Mn15O16 (I41/amd), species: O2 / r2SCAN+U / O2 removal energy averaged over the entire O2 content 7.71 eV per molecule / theoretical weight loss on complete O2 release 23.7 %